r2SCAN on HSE06 geometries run on beta-Si₃N₄, defect pair of Si on the N site and the O interstitial, charge 0, spin 1/2, on the N site with 3 Si at a mean 1.74 Å, about C1 symmetry, nucleus: N with 3 Si at 1.69 to 1.75 Å, 2.9 Å from the atom with the most spin (remark: this charge is never the stable one; in a test radical the isotropic part was over 25% off the all-electron value) finished: isotropic ¹⁴N hyperfine coupling a = 11.3 MHz, axial ¹⁴N hyperfine coupling b (A∥ = a + 2b) = 2.32 MHz